Calculated properties

Formula	Symmetry	System	Method	Remark	Result
second transition state in the aqueous cleavage of the Si-O bond of Si(SiH3)3-OH (a cluster model of silicon) by OH⁻	-	3 further explicit waters, etchant at 1 mol/L, associative path; at this point: Si-O breaks	ωB97M-V/SMD//B3LYP-D4	-	Si-O Wiberg bond order (bond to the leaving group) 0.13; IAO atomic charge at the Si centre 0.59 e; leaving O atom charge (IAO) -0.91 e
aluminum arsenide	F4̄3m, no. 216	Be_Al at the As core of the 30° Shockley partial dislocation, Burgers vector 1/6⟨112⟩, line along ⟨110⟩, glide plane (111), core structure: glide set, with its core atoms paired along the line, one defect per 16.1 Å of line	r2SCAN	this method missed its lab check in Si; includes the potential of a charged line, which depends on the cell	defect–dislocation binding energy at E_F = E_V + 0.69 eV, positive for attraction 0.31 eV; defect–dislocation binding energy at E_F = E_V + 1.05 eV, positive for attraction 0.31 eV
clean Mo(110)	-	band of the skeletal bend at CH bonded to two C and two Mo (mixed with the bend of CH bonded to two C and two Mo; the higher in wavenumber of 2 such; one mode per cell) at the reacting site before the step C5H5* → C5H4* + H* (earlier: Cp is adsorbed alone), cell area 1.1 nm²	rev-vdW-DF2	such values missed their lab check in r2SCAN+rVV10	harmonic vibrational wavenumber ν̃ 704 cm^-1
P penetration into Nb(110)	-	θ = 1.6 P atoms nm⁻², penetration from the preferred surface site to the preferred site 2.15–4.3 Å deep	BEEF-vdW + harmonic transition-state theory on rescaled rev-vdW-DF2 geometries and vibrations	not checked against measurements	log₁₀(k/s⁻¹) at 200 °C -25.1; log₁₀(k/s⁻¹) at 300 °C -18.6; log₁₀(k/s⁻¹) at 400 °C -14.0
the reaction Al(N(CH3)2)F2* → AlF2* + N(CH3)2* on Al-terminated Ni2Al3(10-11)	-	-	RPBE//rev-vdW-DF2	this method puts whole depositions too far uphill	ΔE_r (each adsorbed species calculated separately) 0.24 eV
single Ge adatom on 1L h-BN	-	-	r2SCAN+rVV10	-	shortest adatom–N bond length at the global-minimum site 2.34 Å; height above the topmost atom of the clean surface at the most stable adsorption site 2.54 Å; Bader charge at the lowest-energy site 0.02 e; Hirshfeld spin moment (absolute value) of the adsorbed atom at its global-minimum adsorption site 1.59 μB
amorphous mixed oxide of indium, gallium and zinc in the atomic proportions 10:1:1	-	In atom (bonded to 5 O at 2.07 to 2.27 Å), sample 6, generated by quenching, no defect introduced	r2SCAN	such values missed their lab check, which had only other elements; a learned potential made the glass; the sign means little, as η is near 1	indium-115 quadrupolar coupling C_Q -87 MHz; electric field gradient asymmetry parameter 0.93
zinc-blende Si₀.₅Ge₀.₅	-	Ag_Si defect, an ordered alloy, charge -1, spin 1, about C3v symmetry, nucleus: Si with 4 Ge at 2.40 Å, 7.84 Å from the atom with the most spin, mean of 6 alike	HSE06	the ground state is unsure	spin-up minus spin-down electron count in the atom's Voronoi cell 0.017 electrons; integrated s spin density inside the atomic PAW sphere 0.001 electrons; atomic p spin population ρ_p (PAW sphere) 0.007 electrons
amorphous In-Ga oxide (In:Ga = 1:2)	-	O atom (bonded to 2 In and 2 Ga at 1.89 to 2.43 Å), defect-free, quenched sample 3	HSE06 on r2SCAN geometries	such values missed their lab check; a learned potential made the glass; the sign means little, as η is near 1	¹⁷O quadrupolar coupling constant C_Q 2.29 MHz
elementary step SiF₃I* → SiF₃* + I* at the Co/Si-terminated (110) surface of CoSi₂	-	-	RPBE//rev-vdW-DF2	the reactant is unbound in this method, so this means little	reaction barrier measured from the adsorbed reactant 0.49 eV
ordered Hf₀.₅Zr₀.₅O₂	Pc, no. 7	Al_Hf-N_O pair, polar orthorhombic phase, Hf and Zr in alternate (001) planes, charge -1, spin 1/2, on the O site with 2 Hf and 1 Zr at a mean 2.11 Å, about C1 symmetry, nucleus: Hf with 6 O at 2.02 to 2.32 Å and 1 N at 2.23 Å, 2.23 Å from the atom with the most spin	DD-PBE0 on HSE06 geometries	this charge is never the stable one	spin-up minus spin-down electron count in the atom's Voronoi cell -0.006 electrons
an N vacancy with added H near the interface of Si3N4 on the polar faces of Al0.25Ga0.75N	-	1.2 Å into the amorphous Si3N4 from interface 1, the metal face, (0001), of Al0.25Ga0.75N against Si3N4	HISS	one site in one model; not checked against measurements	energy gain on capture of a free H atom (positive if bound) without change of the charge state +1 2.21 eV; energy gain on capture of a free H atom (positive if bound) without change of the charge state 0 3.07 eV; E_bind(H) (isolated-atom reference, exothermic positive, E_F = E_CBM of Al₀.₂₅Ga₀.₇₅N) 2.10 eV
gallium nitride	-	Cd_Ga-Liᵢ pair, most stable geometry for each charge state	HSE06	not checked against measurements	minimum eigenvalue of the elastic dipole tensor P(q = +1), electron chemical potential at the VBM (positive for a defect that expands the host) 14.0 eV; elastic dipole tensor, middle principal component, q = +1, E_F at VBM, positive if the defect expands the lattice 17.0 eV; maximum principal elastic dipole, charge +1, E_F − E_VBM = 0 (positive for expansion) 17.1 eV
non-crystalline In-Ga oxide of metal composition In:Ga = 3:1	-	Ga atom (bonded to 6 O at 1.93 to 2.16 Å), sample 8, generated by quenching, no defect introduced	HSE06 on r2SCAN geometries	such values missed their lab check; a learned potential made the glass	⁷¹Ga C_Q 20.6 MHz
structurally amorphous Ti₆₀Si₁₅C₂₅	-	static configuration from a melt quench	PBEsol + Kubo-Greenwood	the same calculation in r2SCAN missed its lab check on glasses; some light atoms bonded to each other; a learned potential made the glass	residual resistivity 213 micro-ohm cm
reaction Ru(Me-amd)2(CO)2* → Ru(Me-amd)(CO)2* + Me-amd* on Ru(0001) precovered with 4.4 C2H5 per nm²	-	1.59 nm² cell, Me-amd: N,N'-dimethylacetamidinate	RPBE//rev-vdW-DF2	the layer rearranges into a higher form than its reference, and a lower one may exist; the search may have missed a lower arrangement of the layer; DFT didn't follow the whole path	apparent activation barrier, referenced to the gas-phase reactant 3.13 eV
amorphous In-Ga-Zn oxide (In:Ga:Zn = 1:1:2)	-	O atom (neighbours Ga at 1.88 Å (which has 4 O), Zn at 1.97 Å (4 O), Zn at 1.99 Å (4 O), Zn at 2.13 Å (5 O)), defect-free, quenched sample 8, 1 eV broadening, energy scale calibrated to ZnO's measured peak	r2SCAN with a full core hole	not checked against measurements; a learned potential made the glass	O K-edge XANES peak height (absolute cross section, peak 1 of 3) 1.36 Mb; O K-edge XANES peak height (absolute cross section, 2nd of 3 peaks) 0.81 Mb; O K-edge XAS peak height (absolute cross section, 3rd of 3 peaks) 0.48 Mb
non-crystalline In-Ga oxide of metal composition In:Ga = 1:1	-	O atom (neighbours Ga at 1.84 Å (which has 4 O), Ga at 1.87 Å (5 O), Ga at 2.01 Å (5 O)), no defects, quench #5, broadening = 1 eV, energy calibrated to expt. ZnO peak	LAK with a full core hole on r2SCAN geometries	such values missed their lab check; a learned potential made the glass	O K-edge XANES onset energy at σ = 0.25 Mb 532.57 eV; O K-edge absorption centroid position in the 528–548 eV window 538.98 eV; photon energy of the 1st of 2 absorption maxima at the oxygen K edge 534.4 eV; O K-edge XAS peak position (peak 2 of 2) 541.8 eV
gaseous LaEtCl2	-	name: dichloro(ethyl)lanthanum	binary-encounter-Bethe (BEB) theory on G0W0 levels//ωB97X-D3(BJ)	not checked against measurements	peak electron-impact total ionization cross section (TICS) 19.2 Å²; E(σ_max) for electron-impact ionization 66 eV
hydroxylated monoclinic ZrO2(-111), with 4.5 bridging OH per nm²	-	surface Zr atom (bonded to 6 O and H; 1.6 Å below the adsorbate-free surface's top heavy atom) beside intact adsorbed SiHMe3, coverage 0.75 per nm²	PBEsol ΔSCF on r2SCAN+rVV10 geometries	its lab check passed, but had no case like this; less sure for a transition metal in a compound	zirconium 3d5/2 core-electron binding energy shift (ΔCEBE) from the same level in the substrate -0.25 eV
amorphous In-Ga-Zn oxide (In:Ga:Zn = 4:2:3)	-	O atom (bonded to 1 In, 1 Ga and 1 Zn; 3.34 Å from the defect) at an O vacancy (charge +2; the missing O was bonded to 2 In, 1 Ga and 1 Zn; nearest metals In at 2.1 Å, Zn at 2.3 Å, Ga at 2.5 Å, In at 2.7 Å and In at 3.4 Å)	r2SCAN	such values missed their lab check; a learned potential made the glass; the sign means little, as η is near 1	¹⁷O quadrupolar coupling constant C_Q -5.26 MHz; electric field gradient asymmetry parameter 0.98
anatase titanium dioxide	I4₁/amd, no. 141	Al_Ti-N_O pair, defect charge +1, near-Cs geometry, strictly C1	HSE06 at r2SCAN's lattice	-	nitrogen–oxygen bond distance in the defect center 1.323 Å; average distance between the defect Al atom and 2 neighboring O atoms 1.778 Å
ScF₃(100) at its fivefold site	-	reaction Sc* + 3 F* + 2 Htfac(g) → Sc vacancy + ScF(tfac)2(g) + 2 HF(g) (tfac = trifluoroacetylacetonate) at a top Sc atom (originally bonded to 5 F), 1.62 nm² surface cell	HSE06-D3(BJ)//r2SCAN+rVV10	r2SCAN+rVV10 missed its lab check on which materials etch; includes a rearrangement of the surface; the vacancy's form may be peculiar to r2SCAN+rVV10	overall energy of reaction per atom etched 4.59 eV
hydrolysis of the Ga–N bond in the GaN cluster model GaCl₂(H₂O)-NHGa(OH)₂(H₂O) by H2O in aqueous solution	-	+3 explicit H2O, pure H2O, hydrolysis	ωB97M-V/SMD//B3LYP-D4	this method missed its lab check; the metal has fewer neighbors than in many solids, so may react far more easily than its film; the metal may hold too few waters; ωB97M-V's barriers on metals are below measured ones; forms with a further bridge, which can be much lower, were left out	gas-phase electronic term ΔE‡_gas of the Gibbs energy of activation at 25 °C -37.9 kJ mol⁻¹; continuum solvation contribution to the Gibbs energy of activation at 25 °C 37.8 kJ mol⁻¹; ΔZPE‡ at 25 °C 3.0 kJ mol⁻¹; thermal enthalpy contribution to ΔG‡ at 25 °C -2.0 kJ mol⁻¹; −TΔS‡ at 25 °C 51.0 kJ mol⁻¹
4H-SiC	P63mc	Si on C's site next to Si on C's site, 4H polytype, charge +1, Cs symmetry, local vibrational mode: the 2nd highest of 3, in a phonon gap	PBEsol at r2SCAN's lattice	its lab check passed, but had no case like this	ω_harm 643 cm^-1
amorphous mixed oxide of indium, gallium and zinc in the atomic proportions 1:4:1	-	Ga atom (bonded to 4 O; 3.47 Å from the defect) at interstitial H (charge +1; as a hydroxyl; nearest metals Ga at 2.4 Å, Zn at 2.5 Å, In at 2.6 Å, In at 2.8 Å and Zn at 3.4 Å)	r2SCAN	such values missed their lab check; a learned potential made the glass	⁷¹Ga C_Q 18.6 MHz; electric field gradient asymmetry parameter 0.76
reaction Ru(chd)(CO)3* → Ru(chd)(CO)2* + CO* on Al-terminated RuAl(100) precovered with 1.9 CH3CH(CH2)CH3 per nm²	-	1.61 nm² cell, chd: 1,3-cyclohexadiene	harmonic transition-state theory on optB88-vdW//rev-vdW-DF2	the same calculation in rev-vdW-DF2 missed its lab check on clean surfaces' barriers; any barrier to entering the layer is left out; DFT didn't follow the whole path; may be too fast, as any rise to the separated fragments isn't counted	log10 γ (reaction probability per gas-phase collision with the surface, no blocking by the layer, 300 °C) 0.0
Ge(100)-(2×1) surface with one SH and one H per dimer (all SH on the same side of the dimer row)	-	etch step (*Ge)2(*GeH)Ge(SH) + HF(g) → (*Ge)2(*GeH)GeF + H2S(g) (HF replacing SH), at the Ge (initially S 2.27 Å, Ge 2.45/2.46/2.51 Å) where the 2.27 Å bond breaks, 1.28 nm² cell area	HSE06-D3(BJ)//r2SCAN+rVV10 with a CCSD(T) cluster correction	not checked against measurements	pre-reaction adsorption energy (negative = favorable) -0.36 eV; E_rxn (non-interacting products minus non-interacting reactants) 0.26 eV; energy of the adsorbed products relative to the separated reactants -0.02 eV; desorption energy of the gas-phase product 0.28 eV
(011̄2) surface of α-AlF₃ at its pentacoordinate site	-	ligand transfer F* + AlCl(CH3)2 → Cl* + AlF(CH3)2, which hands Cl to a top Al atom (originally bonded to 5 F), 1.92 nm² surface cell	ωB97M-V//r2SCAN+rVV10	not checked against measurements	energy of the most strongly bound state found relative to the separated reactants -2.75 eV
clean Cu(110)	-	ordered monolayer of the phosphonic acid C6H7O3P (R-PO(OH)2 → RPO3H* + ½ H2, R = phenyl), packing density 3.72 molecules/nm², 1 per supercell	rev-vdW-DF2	this kind of calculation missed its lab check; such changes were mostly too negative; a thicker slab binds a little more weakly	change in work function after coating (Δφ) -1.07 eV
zinc oxide	-	N_O-S_O pair, charge 0, spin 1/2, about Cs symmetry, nucleus: S with 4 Zn at 2.25 to 2.29 Å, part of the defect, 3.15 Å from the atom with the most spin	PBEsol on HSE06 geometries	the isotropic part lacks core polarization	A_iso(³³S) 15.4 MHz; anisotropic ³³S hyperfine parameter b (A∥ = a + 2b) 14.4 MHz
am-In₂O₃	-	O atom (bonded to 4 In; to 3 In without the defect; 3.38 Å from the defect) at an O vacancy with one H 3.8 Å away (charge -1; as H on metal; the missing O was bonded to 3 In; the metals nearest to the vacant site are In at 1.8 Å, In at 1.9 Å, In at 2.2 Å, In at 3.5 Å and In at 3.5 Å)	LAK on r2SCAN geometries	such values missed their lab check; a learned potential made the glass; it may ionize in a larger cell; metals trap two of the electrons, and in HSE06 such forms are almost never as stable as charge +1; the sign means little, as η is near 1	¹⁷O quadrupolar coupling constant C_Q -2.25 MHz